DFT results

Task: estimate the r2SCAN result for Cu$_{3}$TaS$_{3}$Te (space group R3m, No. 160) (strained +2.25% in shear between [0001] and [1$\bar{1}$00]).
Answer: softest optical mode frequency at q = 0 (negative if unstable) 79.04 1/cm

Q: What does PBEsol give for Na$_{2}$LiInBr$_{2}$Cl$_{4}$ (space group P1, No. 1) (uniaxial ε_[100] = +1.6%, ε$_{⊥}$ = 0)?
A: The softest optical mode frequency at q = 0 (negative if unstable) is 49.86 1/cm, the mean high-frequency relative permittivity is 2.874 and the static refractive index n(0) averaged over directions is 1.695.

Q: What does vdW-DF2 give for Ca$_{3}$CdO$_{4}$ (space group Pmmm, No. 47)?
A: The softest optical mode frequency at q = 0 (negative if unstable) is 100.3 1/cm.

Q: What does HSE06+D3 give for MgSnO2 (space group I4mm) (+1% biaxial strain in the (100) plane)?
A: The softest optical mode frequency at q = 0 (negative if unstable) is 219.7 1/cm.

Q: What does PET-MAD-S 1.6+D3(BJ) (machine-learned potential) give for Cs$_{2}$SN$_{2}$ (space group R$\bar{3}$m, No. 166)?
A: The softest optical mode frequency at q = 0 (negative if unstable) is 60.79 1/cm.

Q: What does r2SCAN give for CsRb$_{5}$C$_{2}$O$_{6}$F$_{2}$ (space group Pm, No. 6)?
A: The softest optical mode frequency at q = 0 (negative if unstable) is -40.32 1/cm, the mean high-frequency relative permittivity is 2.347 and the static refractive index n(0) averaged over directions is 1.532.

Q: What does r2SCAN give for Cs$_{2}$MgH$_{4}$ (space group I4/mmm, No. 139)?
A: The softest optical mode frequency at q = 0 (negative if unstable) is 61.81 1/cm.

Q: What does PBEsol give for chalcopyrite BeSiN$_{2}$?
A: The softest optical mode frequency at q = 0 (negative if unstable) is 433.4 1/cm, the direction-averaged lattice contribution to the thermal conductivity at 300 K is 184.6 W/(m·K), the κ$_{lat}$ ⊥ c at 300 K is 174.1 W/(m·K), the κ$_{ph}$ ∥ c at 300 K is 205.4 W/(m·K) and the κ$_{l}$,avg (300 K, no isotope scattering) is 193.3 W/(m·K).

Q: What does r2SCAN give for K$_{2}$MgSnS$_{4}$ (space group I$\bar{4}$2m, No. 121) (at the lattice parameters of K$_{2}$MgGeS$_{4}$)?
A: The softest optical mode frequency at q = 0 (negative if unstable) is 94.22 1/cm, the mean high-frequency relative permittivity is 4.261, the static refractive index n(0) averaged over directions is 2.064 and the birefringence (n$_{e}$ − n$_{o}$) is 0.135.

Task: estimate the r2SCAN+rVV10 result for Hf$_{3}$Sn$_{2}$SSe$_{9}$ (space group P3m1, No. 156).
Answer: softest optical mode frequency at q = 0 (negative if unstable) 11.47 1/cm

Task: estimate the r2SCAN result for CdZnO2 (space group C222).
Answer: softest optical mode frequency at q = 0 (negative if unstable) 73.11 1/cm

Q: What does PET-OMAD-S (machine-learned potential) give for omega-phase Nb (+1.5% uniaxial deformation along [1$\bar{1}$00])?
A: The softest optical mode frequency at q = 0 (negative if unstable) is -179.1 1/cm.

Task: estimate the PBEsol result for NiCuAl (space group Cmcm, No. 63) (-2.4% (010) biaxial strain).
Answer: softest optical mode frequency at q = 0 (negative if unstable) 95.36 1/cm

Q: What does optB88-vdW give for 2H-WS$_{2}$ (space group P6$_{3}$/mmc, No. 194) (strained +6.75% in shear between [0001] and [1$\bar{1}$00])?
A: The softest optical mode frequency at q = 0 (negative if unstable) is 17.64 1/cm.

Q: What does BEEF-vdW give for MnTe2 (space group P-3m1)?
A: The softest optical mode frequency at q = 0 (negative if unstable) is 83.62 1/cm.

Q: What does MACE-MPA-0 (machine-learned potential) give for Al$_{2}$PtPd (space group P4/mmm, No. 123)?
A: The softest optical mode frequency at q = 0 (negative if unstable) is 75.14 1/cm.